| Formula | Symmetry | Method | Remark | Maximum atomic magnetic moment μ_max [μ_B] | net magnetization [T] | Magnitude of the spin polarization at the Fermi level [%] | Energy of the lowest non-ferromagnetic order relative to the ferromagnetic state [meV per magnetic atom] |
|---|---|---|---|---|---|---|---|
| Mn2AgAl | No. 225 | r2SCAN meta-GGA | the magnetic order is undecided | 3.98 | 1.45 | 30 | 1 |